AgCo3Cu4 [P2/m] was studied in EAM (force field), where its lowest optical phonon at the zone centre (negative if imaginary) equals 75.06 cm⁻¹.
Within PET-OMat-S (machine-learned potential), InMnPt6 [P4/mmm] is found to have an elastic constant C44 of 70.56 GPa, a Poisson's ratio (Hill average) of 0.371, a longitudinal speed of sound in a polycrystal of 3.816 km/s, a transverse speed of sound in a polycrystal of 1.728 km/s and an elastic Debye temperature of 230.9 K.
Within SevenNet-l3i5 (machine-learned potential), Al4InNP4 [Imm2] is found to have a volume of 19.4 Å³/atom.
Cu3Te2 [Cmcm] was studied in PET-OMat-S (machine-learned potential) (remark: without LO-TO splitting), where its highest zone-center phonon frequency equals 167 cm-1.
C20H16Br2 [P-1] (at 6 GPa) was studied in r2SCAN+D3(BJ), where its mean electron effective mass equals 1.09 m_e.
Within OFR2, Br3RbTi [P63/mmc] (-2.4% biaxial strain in the (11-20) plane) (remark: doubtful: the k-mesh, or the interpolation on it, may be too coarse) is found to have a largest spin moment on one atom of 1.068 μB.
HgScAu [P-62m] was studied in LDA (VWN), where its calculated band gap equals 0.00 eV.
Ta3N5 [Cmcm] was studied in LDA, where its calculated smallest direct gap equals 1.346 eV.